DFT results

crystal & system & theory & remark & result \\
\hline
amorphous SiO2 with 4.1 OH per nm² & reaction [C8H11O2Si]* + Mo(CO)6 → [C8H11O2Si]Mo(CO)5* + CO at a full inhibitor layer of trimethoxy(phenyl)silane (bound by SiPh(OMe)3 + H* → SiC8H11O2* + CH4O; 2.1 per nm²), less one molecule per cell,, 1.45 nm² cell & r2SCAN+rVV10 & one patch of a glass that a learned potential made; the reference layer relaxed to a lower form; the slab has a lower form & atoms-in-molecules (AIM) charge of the reacting O atom at the transition state -1.41 e; atoms-in-molecules (AIM) charge of the reacting Mo atom at the transition state 1.45 e; atoms-in-molecules (AIM) charge of the reacting C atom at the transition state 1.16 e \\
m-HfO2(001) surface hydroxylated with 7.6 bridge-bonded OH per nm² & reaction O-H* + (O)2Hf(NMe2)2* → (O)3Hf(NMe2)* + HNMe2 (later ligand exchange; following O-H* + Hf(NMe2)4 → O-Hf(NMe2)3* + HNMe2 and then O-H* + O-Hf(NMe2)3* → (O)2Hf(NMe2)2* + HNMe2; the grafted Hf is bonded to three O of the surface), cell cross-section 1.06 nm² parallel to the surface & r2SCAN+rVV10 & - & Bader partial charge of the reacting oxygen atom at the transition state -1.32 e; Bader partial charge of the reacting hydrogen atom at the transition state 0.58 e; Bader partial charge of the reacting nitrogen atom at the transition state -1.26 e \\
amorphous Al2O3 surface bearing 7.2 OH groups per nm² & reaction O-H* + Mo(MeCp)(CO)2(NO) → O-Mo(CO)2(NO)* + MeCpH (Mo(MeCp)(CO)2(NO) = dicarbonyl(methylcyclopentadienyl)(nitrosyl)molybdenum) at a full inhibitor layer of acetic acid (bound by AcOH + OH* → C2H3O2* + H2O; 5.4 per nm²), less one molecule per cell,, cell footprint 1.11 nm² & r2SCAN+rVV10 & an unconfirmed saddle; one patch of a glass that a learned potential made; the reference layer relaxed to a lower form; the slab has a lower form & atoms-in-molecules (AIM) charge of the reacting O atom at the transition state -1.44 e; atoms-in-molecules (AIM) charge of the reacting H atom at the transition state 0.41 e; atoms-in-molecules (AIM) charge of the reacting Mo atom at the transition state 1.77 e; atoms-in-molecules (AIM) charge of the reacting C atom at the transition state -0.21 e \\
a-Si3N4 slab terminated by NH2 (4.3 nm⁻²) and NH (4.3 nm⁻²) & reaction [C5H9O2]* + Mo(CO)6 → [C5H9O2]Mo(CO)5* + CO at a full inhibitor layer of pivalic acid (bound by tBuCOOH + NH2* → C5H9O2* + NH3; 3.4 per nm²), less one molecule per cell,, cell footprint 1.16 nm² & r2SCAN+rVV10 & one patch of a glass that a learned potential made; the slab has a lower form & atoms-in-molecules (AIM) charge of the reacting O atom at the transition state -1.25 e; atoms-in-molecules (AIM) charge of the reacting Mo atom at the transition state 1.47 e; atoms-in-molecules (AIM) charge of the reacting C atom at the transition state 1.15 e \\
model native oxide of Cu: Cu2O(100), bridging OH coverage 5.6 per nm² & reaction Mo(CO)6 → Mo(CO)5* + CO, cell footprint 1.43 nm² & r2SCAN+rVV10 & - & atoms-in-molecules (AIM) charge of the reacting O atom at the transition state -1.16 e; atoms-in-molecules (AIM) charge of the reacting Mo atom at the transition state 1.49 e; atoms-in-molecules (AIM) charge of the reacting C atom at the transition state 0.92 e \\
hydroxylated monoclinic ZrO2(-111), with 4.5 bridging OH per nm² & reaction O-H* + Ru(EtCp)2 → O-Ru(EtCp)* + EtCpH (Ru(EtCp)2 = bis(ethylcyclopentadienyl)ruthenium), 1.33 nm² cell & r2SCAN+rVV10 & - & atoms-in-molecules (AIM) charge of the reacting O atom at the transition state -1.26 e; atoms-in-molecules (AIM) charge of the reacting H atom at the transition state 0.20 e; atoms-in-molecules (AIM) charge of the reacting Ru atom at the transition state 0.76 e \\